First-principles data

## cubic double perovskite strontium zinc tungstate, at 2 GPa
DFT-PBEsol results
calculated bandgap: 2.77 eV

## ordered NbAs0.125P0.875 (C2, no. 5), +1% uniaxial strain along [100]
MACE-MPA-0 (machine-learned potential) results
atomic volume: 15.9 Å³/atom

## ordered BeSe0.75S1.25 (P1, no. 1)
DFT-r2SCAN results
theoretical density: 3.127 g/cm3
average distance from each atom to its closest neighbor: 2.136 Å
lattice parameter a: 3.587 Å
unit-cell parameter b: 7.093 Å
c: 9.410 Å
average distance from the Be site to its 8 nearest neighbors: 2.749 Å

## ordered GaP0.875As0.125 (F-43m, no. 216), +0.75% biaxial strain in the (111) plane
DFT-PBE results
remark: doubtful
strain perpendicular to the (111) plane: -0.275 %

## MgGeO2 (C2/m, no. 12), at 20 GPa
GLLB-SC results
calculated bandgap: 3.83 eV

## LaSc3O6 (P3m1, no. 156)
DFT-PBEsol results
atomic volume: 12.1 Å³/atom

## Ag3Zn (Pm-3m, no. 221)
AM05 results
lowest Γ-point phonon frequency excluding acoustic modes (imaginary reported as negative): 116.9 cm-1

## TiReTe4 (P-6m2), at 1.5 GPa
rev-vdW-DF2 results
lattice parameter a: 3.650 Å
c: 13.18 Å
theoretical density: 8.127 g/cm3
average distance from each atom to its closest neighbor: 2.733 Å
average distance from the Te site to its 3 nearest neighbors: 2.733 Å

## zirconium germanate (P-4m2, no. 115), at 6 GPa
DFT-PBEsol results
lattice parameter a: 3.408 Å
c: 5.274 Å
theoretical density: 6.178 g/cm3
average distance from each atom to its closest neighbor: 1.942 Å
minimum first-shell distance around Ge: 1.909 Å
maximum distance from Ge to its first-shell neighbors: 1.909 Å

## Sb2SeTe2, 2D form, +2% uniaxial strain along a shortest lattice vector
DFT (LDA) results
calculated bandgap: 0.47 eV

## Zn3Ag3AsP2 (P-6)
PET-OMAD-S (machine-learned potential) results
formation enthalpy: 0.16 eV atom⁻¹

## CdZn2In2O6 (R3m, no. 160)
rSCAN results
remark: doubtful: it includes the strain energy of another functional's geometry
formation enthalpy: -1.60 eV atom⁻¹

## germanium monosulfide, 2D form, +1% biaxial strain in its plane
DFT-PBE results
remark: without LO-TO splitting
top zone-centre optical mode: 337 cm-1

## AlBN2 (P3m1, no. 156), -2% biaxial strain in the (0001) plane
GLLB-SC results
remark: doubtful
electron effective mass m*: 0.54 m_e

## NiMo (P-6m2)
r2SCAN+rVV10 results
remark: without LO-TO splitting
top zone-centre optical mode: 264 cm-1

## FeNi3B3 (Cc, no. 9), -0.8% biaxial strain in the (001) plane
DFT-PBE results
maximum distance from Fe to its first-shell neighbors: 2.143 Å
strain perpendicular to the (001) plane: 0.734 %

## Pb2SbI (P3m1, no. 156)
B3PW91 results
calculated bandgap: 0.85 eV

## KTiOTe (Pmm2, no. 25), on the lattice of KTiOSe
DFT-PBE results
density of states within about 0.2 eV of the Fermi energy: 0.377 states/eV per atom
Fermi-surface average of vF: 1.727 10⁵ m/s
spin polarization near the Fermi level: 82.00 %
highest spin moment of any atom: 0.739 μB

## W2IrPt (Pmm2, no. 25), +3% uniaxial strain along [010], other dimensions held
DFT-PBEsol results
density of states within about 0.2 eV of the Fermi energy: 0.510 states/eV per atom
Fermi-surface average of vF: 5.241 10⁵ m/s
energy difference ΔE with respect to the unstrained lattice: 26.18 meV/atom
uniaxial normal stress (compression negative): 18.22 GPa

## InLiO (P4/mmm, no. 123), at 10 GPa
DFT-PBEsol results
remark: doubtful; without LO-TO splitting
top zone-centre optical mode: 416 cm-1

## HfZr2TiO8 (C222, no. 21), +3% shear strain between [010] and [100]
DFT-PBEsol results
remark: without LO-TO splitting
top zone-centre optical mode: 811 cm-1

## SnBiSbTe4 (R3m, no. 160)
DFT (LDA) results
atomic volume: 31.0 Å³/atom

## InGa3Te2Se2 (P3m1)
PBE+D3 results
remark: doubtful: it includes the strain energy of another functional's geometry
formation enthalpy: -0.43 eV atom⁻¹

## Ru4Pt (P-3m1, no. 164)
DFT-r2SCAN results
density of states within about 0.2 eV of the Fermi energy: 0.925 states/eV per atom

## niobium pentoxide (Cm, no. 8)
r2SCAN+rVV10 results
hole conductivity effective mass (directional harmonic mean): 2.001 m_e

## W3MoS2Se6 (P3m1, no. 156), +1.2% uniaxial strain along [11-20]
HSE06@PBE results
calculated bandgap: 1.06 eV

## ordered Mg0.4Zn0.6O (R3m, no. 160), -3% uniaxial strain along [0001], other dimensions held
mBJ results
electron effective mass m*: 0.38 m_e

## CuIn4GaS8 (F-43m), +2% biaxial strain in the (111) plane, other dimensions held
rev-vdW-DF2 results
density of states within about 0.4 eV of the Fermi energy: 0.104 states/eV per atom

## In6PAs3Sb2 (P3m1, no. 156), -1.2% biaxial strain in the (0001) plane
DFT-r2SCAN results
calculated bandgap: 0.00 eV

## Mo3IrO8 (R-3, no. 148), -2.4% biaxial strain in the (0001) plane, other dimensions held
PET-OMat-S (machine-learned potential) results
energy difference ΔE with respect to the unstrained lattice: 22.48 meV/atom
average in-plane stress (σxx + σyy)/2 (tensile > 0): -15.24 GPa

## Pd2Au3In2Sn3 (P2/m, no. 10)
WC results
density of states within about 0.2 eV of the Fermi energy: 0.402 states/eV per atom

## ordered Si1.5Ge1.5N4 (Cc, no. 9), +5.4% shear strain between [001] and [010]
HSE06+D3(BJ) results
calculated minimum direct band gap: 5.083 eV